Simulation summary

| formula | symmetry | system | method | result |
|---|---|---|---|---|
| Cs2HgF4 | I4/mmm, #139 | biaxially strained by -3% in the (001) plane | B3LYP | calculated smallest direct gap 5.541 eV |
| HfCo5NiGe6 | Cmm2, #35 | P = 15 GPa | WC | net magnetic moment 0.02 μB per atom |